Sb-site Ge (Ge_Sb) in filled skutterudite Ru₄Sb₁₂Sr (1 in 24) was studied in r2SCAN+D3(BJ)-ATM, where its density of states within about 0.4 eV of the Fermi level equals 0.516 states/eV per atom. In substituting for Mg in Mg2Sc3Hf in P4/mmm (1 in 8) was studied in r²SCAN, where its density of states within about 0.4 eV of the Fermi level equals 0.955 states/eV per atom. Ag-site Cu (Cu_Ag) (site 3 of 3) in Ag₆SnZn₆ in C2/m (1 in 12) was studied in r²SCAN (remark: doubtful: the cells may differ in a second way, such as a distortion that only some of them made, so their differences needn't come from the stated change), where its density of states within about 0.4 eV of the Fermi level equals 0.255 states/eV per atom. B2 AlRu in Pm3̄m was studied in WC, where its density of states within about 0.4 eV of the Fermi level equals 0.765 states/eV per atom.